Computed values

Within HSE06 ΔSCF on r²SCAN+rVV10 geometries, an O atom (bonded to C, and to Al of the surface) of intact adsorbed HCHO on amorphous Al2O3 with 7.2 OH per nm² (coverage 0.90 per nm²) (remark: not checked against measurements; one small patch, and a learned potential made the glass; the surface is metastable, as it has a lower form; at best metastable, as a reacted form is lower; less sure, as electrons probably drifted into a level that the hole pulls down) is found to have an O 1s binding energy minus that of O bonded to C in gaseous HCHO of -0.07 eV.
An O atom (neighbours Zn at 2.04 Å (which has 5 O), In at 2.06 Å (5 O), Zn at 2.15 Å (5 O), In at 2.21 Å (5 O); 2.55 Å from the defect) at interstitial H (charge -1; as H on metal; nearest metals In at 1.8 Å, Zn at 1.9 Å, In at 2.5 Å, In at 2.8 Å and Zn at 2.8 Å) in amorphous In-Zn-O with In:Zn = 1:1 was studied in HSE06 ΔSCF on r²SCAN geometries (remark: not checked against measurements; a learned potential made the glass; usually not the lowest form at this charge; without the cell's charged background, about 0.2 eV higher per unit of positive charge), where its oxygen 1s core-level binding energy minus its mean value in the film without defects equals -1.12 eV.
Within r²SCAN ΔSCF on HSE06 geometries, an O atom (bonded to 2 Ga at 1.87 to 1.96 Å and 1 In at 2.24 Å; 2.7 Å from the defect's centre; 2.5 Å into the amorphous InGa3Zn2O8 from the interface) at an O vacancy (charge 0; 2.5 Å into the amorphous InGa3Zn2O8 from the interface) in a stack of HfO2 on InGa3Zn2O8 (both amorphous) (remark: atoms' shifts narrowly missed their lab check; one small model of the interface) is found to have a core-level shift (CLS) of O 1s from its mean binding energy inside the pristine (defect-free) amorphous InGa3Zn2O8 of -0.38 eV.
Within r²SCAN ΔSCF, an O atom (of a hydroxyl; neighbours Ga at 1.87 Å (which has 3 O), Zn at 2.03 Å (4 O), Zn at 2.15 Å (4 O); H at 1.020 Å; 1.02 Å from the defect) at an O vacancy holding two H (charge +2; as one H on metal and a hydroxyl; the missing O was bonded to 2 Ga and 1 Zn; nearest metals Ga at 1.8 Å, Ga at 1.9 Å, Zn at 2.3 Å, Zn at 2.7 Å and Zn at 3.6 Å) in amorphous Ga-Zn-O with Ga:Zn = 1:2 (remark: a learned potential made the glass; without the cell's charged background, about 0.2 eV higher per unit of positive charge) is found to have an oxygen 1s core-level binding energy minus its mean value in the film without defects of 2.14 eV.
Within HSE06 ΔSCF on r²SCAN geometries, an O atom (neighbours Zn at 1.98 Å (which has 4 O), In at 2.09 Å (5 O), In at 2.30 Å (6 O), In at 2.31 Å (5 O); 2.71 Å from the defect) at interstitial H (charge -1; as H on metal; nearest metals In at 1.8 Å, In at 2.6 Å, In at 2.7 Å, In at 3.0 Å and In at 3.1 Å) in amorphous In-Zn-O with In:Zn = 5:1 (remark: not checked against measurements; a learned potential made the glass; usually not the lowest form at this charge; without the cell's charged background, about 0.2 eV higher per unit of positive charge) is found to have an oxygen 1s core-level binding energy minus its mean value in the film without defects of 0.07 eV.
The Hf_{Si}–V_{Si} center in α-quartz silica [P3221, #154] (charge 0, atom: O with 1 Si at 1.60 Å and 1 Hf at 2.05 Å, 1.7 Å from the defect) was studied in HSE06 ΔSCF on r²SCAN geometries (remark: such values missed their lab check), where its ΔBE(O 1s) vs. defect-free bulk equals -1.85 eV.
An added O atom (bonded to 6 Ti at 2.17 to 2.22 Å; 4.2 Å into the electrode from the electrode's outer plane) at O on N's site (4.2 Å into the electrode from the electrode's outer plane) in a stack of stack of HfO2 (monoclinic, (010) orientation) between TiN(001) electrodes with its oxygen content raised by 3.7 atoms/nm² was studied in PBEsol ΔSCF on r²SCAN geometries (remark: atoms' shifts narrowly missed their lab check; one small model of the interface; the shift's zero is unsure by a few tenths of an eV; includes this model's interface dipole), where its O 1s core-level shift relative to the mean binding energy 3 to 5.5 Å from the metal in defect-free monoclinic HfO2(010) equals 0.50 eV, its initial-state term of ΔEB(O 1s) relative to the mean EB at 3–5.5 Å from the metal in defect-free monoclinic HfO2(010) equals 1.50 eV and its final-state (screening) component of the O 1s binding-energy shift with respect to the mean peak position 3–5.5 Å from the metal in monoclinic HfO2(010) without the defect equals -1.00 eV.
An O atom (of a hydroxyl; neighbours In at 2.20 Å (which has 6 O), In at 2.27 Å (6 O), In at 2.37 Å (5 O); H at 0.977 Å; 0.98 Å from the defect) at interstitial H (charge +1; as a hydroxyl; nearest metals In at 2.5 Å, In at 2.7 Å, In at 2.7 Å, In at 2.9 Å and In at 3.2 Å) in amorphous In-Ga-O with In:Ga = 3:1 was studied in r²SCAN ΔSCF (remark: a learned potential made the glass; without the cell's charged background, about 0.2 eV higher per unit of positive charge), where its oxygen 1s core-level binding energy minus its mean value in the film without defects equals 1.74 eV.
Within r²SCAN ΔSCF, an O atom (neighbours Ga at 1.89 Å (which has 4 O), Ga at 1.93 Å (4 O), Ga at 1.93 Å (4 O)) in amorphous In-Ga-Zn oxide (In:Ga:Zn = 1:4:1) (defect-free, quenched sample 1) (remark: not checked against measurements; a learned potential made the glass) is found to have an oxygen 1s core-level binding energy minus its mean value in the film without defects of 0.98 eV.
Within r²SCAN ΔSCF on HSE06 geometries, an O atom (bonded to 4 Zr at 2.18 to 2.27 Å; 2.0 Å into the amorphous ZrO2 from the interface) in a stack of ZrO2 on SiO2 (both amorphous) (remark: atoms' shifts narrowly missed their lab check; one small model of the interface) is found to have an O 1s binding energy shift relative to the average inside the amorphous ZrO2 of 0.47 eV.
An O atom (bonded to 2 Si at 1.64 Å with an angle of 158°; 3.9 Å from the defect's centre; 2.5 Å into the amorphous SiO2 from the interface) at a regular Si-Si bond with added H and OH (charge 0; 0.6 Å into the Si from the interface) in a stack of SiO2 on Si(001) (model 2) was studied in r²SCAN ΔSCF on HSE06 geometries (remark: atoms' shifts narrowly missed their lab check; one small model of the interface), where its core-level shift (CLS) of O 1s from its mean binding energy inside the pristine (defect-free) amorphous SiO2 equals 0.22 eV.
An O atom (bonded to 3 Al at 1.77 to 1.87 Å; 4.3 Å from the defect's centre; 4.6 Å into the amorphous Al2O3 from the interface) at an O vacancy (charge 0; 0.4 Å into the amorphous Al2O3 from the interface) in a stack of amorphous Al2O3 on amorphous InGaZnO4 was studied in r²SCAN ΔSCF on HSE06 geometries (remark: atoms' shifts narrowly missed their lab check; one small model of the interface; includes a wider rearrangement of the stack), where its ΔBE (O 1s, same atom, with defect minus without) equals -0.10 eV.
An O atom (bonded to 4 Hf at 2.04 to 2.25 Å; 4.5 Å into the amorphous HfO2 from the SiO2/HfO2 interface nearest the channel's upper face) in a stack of Si(001)/nitrided SiO2/HfO2 stack was studied in r²SCAN ΔSCF on HSE06 geometries (remark: atoms' shifts narrowly missed their lab check; one small model of the interface; includes this model's interface dipole), where its O 1s binding energy shift with respect to the average peak position within the amorphous SiO2 on the upper surface of the channel equals -1.01 eV.
The point defect B_{i} in monoclinic hafnium oxide [P21/c, #14] (charge -1, atom: O with 1 B at 1.41 Å and 3 Hf at 2.12 to 2.27 Å, 1.4 Å from the defect) was studied in PBEsol ΔSCF on r²SCAN geometries (remark: such values missed their lab check), where its O 1s BE shift referenced to the same crystallographic site in the pristine host equals 1.56 eV and its O 1s core-level shift with respect to the site-averaged pristine bulk value equals 1.32 eV.
Within r²SCAN ΔSCF, an O atom (neighbours In at 2.09 Å (which has 5 O), In at 2.09 Å (5 O), In at 2.15 Å (6 O); 2.42 Å from the defect) at an O vacancy (charge +2; the missing O was bonded to 3 In and 1 Ga; nearest metals Ga at 2.0 Å, In at 2.3 Å, In at 2.5 Å, In at 2.7 Å and In at 3.3 Å) in amorphous In-Ga-O with In:Ga = 1:1 (remark: not checked against measurements; a learned potential made the glass; without the cell's charged background, about 0.2 eV higher per unit of positive charge) is found to have an oxygen 1s core-level binding energy minus its mean value in the film without defects of -0.17 eV.
The W_{In}–V_{Zn} center in InGaZnO4 (IGZO) [P2/m, #10] (Ga and Zn ordered in rows, charge +1, on the In site with 6 O at 2.17 to 2.23 Å, atom: O with 2 Ga at 1.83 to 1.84 Å and 1 Zn at 2.15 Å, 2.1 Å from the defect) was studied in HSE06 ΔSCF on r²SCAN geometries (remark: such values missed their lab check), where its O 1s BE shift referenced to the same crystallographic site in the pristine host equals -0.72 eV and its O 1s core-level shift with respect to the site-averaged pristine bulk value equals -0.45 eV.
An O atom (bonded to 4 Hf at 2.10 to 2.45 Å; 2.4 Å from the defect's centre; 2.5 Å into the monoclinic HfO2 from the interface) at an O vacancy (charge +1; spin moment 1 μB; 1.5 Å into the monoclinic HfO2 from the interface) in a stack of monoclinic HfO2(001) slab supported on non-crystalline SiO2 was studied in HSE06 ΔSCF (remark: atoms' shifts narrowly missed their lab check; one small model of the interface; the mean of any spin-split line), where its ΔEB(O 1s) relative to the average inside defect-free monoclinic HfO2 equals 0.78 eV.
An O atom (neighbours In at 2.15 Å (which has 5 O), In at 2.17 Å (6 O), In at 2.18 Å (6 O), In at 2.45 Å (6 O)) in a-InGaZnO (In:Ga:Zn = 2:1:1) (defect-free, quenched sample 4) was studied in r²SCAN ΔSCF (remark: not checked against measurements; a learned potential made the glass), where its oxygen 1s core-level binding energy minus its mean value in the film without defects equals -0.56 eV.
Within r²SCAN ΔSCF, an O atom (of a hydroxyl; neighbours Zn at 2.00 Å (which has 4 O), In at 2.14 Å (5 O), In at 2.15 Å (5 O); H at 0.980 Å; 0.98 Å from the defect) at an O vacancy holding two H (charge +2; as one H on metal and a hydroxyl; the missing O was bonded to 1 In and 3 Zn; nearest metals Zn at 1.7 Å, Zn at 2.2 Å, Zn at 2.2 Å, In at 2.5 Å and Zn at 3.0 Å) in a-InGaZnO (In:Ga:Zn = 2:1:3) (remark: a learned potential made the glass; without the cell's charged background, about 0.2 eV higher per unit of positive charge) is found to have an oxygen 1s core-level binding energy minus its mean value in the film without defects of 1.99 eV.
An O atom (bonded to H and C, and to Zr of the surface; donating an H bond to O) of intact adsorbed acetylacetone (enol) on bare monoclinic ZrO2(-111) (coverage 0.75 per nm²) was studied in HSE06 ΔSCF on r²SCAN+rVV10 geometries (remark: not checked against measurements; at best metastable, as a reacted form is lower), where its core-level O 1s binding-energy shift (relative to O bonded to H and C in gaseous Hacac) equals -0.84 eV.
Within HSE06 ΔSCF, an O atom (bonded to 1 H at 1.01 Å and 2 Si at 1.76 to 1.77 Å; 3.2 Å from the defect's centre; 0.9 Å into the amorphous SiO2 from the interface at the Si face (0001) of 4H-SiC) at a regular C-C bond (charge +2; 1.2 Å into the 4H-SiC from the interface at the Si face (0001) of 4H-SiC) in a stack of 4H-SiC with SiO2 films on its polar faces (model 4) (remark: atoms' shifts narrowly missed their lab check; one small model of the interface; a bond of the stack has broken) is found to have a ΔBE (O 1s, same atom, with defect minus without) of 3.49 eV.
An O atom (in OH; bonded to H, and to Si and Co of the surface; donating an H bond to O) of reacted H2O2 (split into OH (on Si) and OH (on Co and Si)) on clean Si-Co-Si trilayer-terminated CoSi2(111) (coverage 0.91 per nm²) was studied in PBEsol ΔSCF on r²SCAN+rVV10 geometries (remark: not checked against measurements; other products may be lower), where its O 1s core-electron binding energy shift (ΔCEBE) relative to O bonded to H and O in the free H2O2 molecule, corrected by adding the adsorbate-free surface's work function equals -3.96 eV.
Within r²SCAN ΔSCF, an O atom (neighbours Ga at 1.83 Å (which has 4 O), In at 2.24 Å (6 O), In at 2.24 Å (6 O)) in a-InGaZnO (In:Ga:Zn = 2:2:1) (defect-free, quenched sample 2) (remark: not checked against measurements; a learned potential made the glass) is found to have an oxygen 1s core-level binding energy minus its mean value in the film without defects of 0.01 eV.
Within HSE06 ΔSCF, an O atom (bonded to 2 Si at 1.61 Å with an angle of 131°; 5.0 Å into the amorphous SiO2 from the interface) in a stack of SiO2/Si0.25Ge0.75(001) with the substrate at its relaxed lattice constant (remark: atoms' shifts narrowly missed their lab check; one small model of the interface; the alloy is an ordered stand-in) is found to have an O 1s binding energy shift relative to the average inside the amorphous SiO2 of -0.04 eV.